First-principles data

| crystal | space group | case | functional | remark | enthalpy of formation [eV atom⁻¹] |
|---|---|---|---|---|---|
| orthorhombic Fe$_5$Ni$_4$Si$_3$ | Imm2, orthorhombic | Imm2 configuration, 50% heteroatomic pairs | r2SCAN | doubtful: it includes the strain energy of another functional's geometry | -0.2 |
| tetragonal CoCuTi | I4mm, tetragonal | - | r2SCAN | - | -0.2 |